Computed values

Q: What does DFT (LDA) give for ordered Ga0.8Al0.2Sb [Imm2, #44] (remark: without LO-TO splitting)?
A: The highest zone-center phonon frequency is 323 cm⁻¹.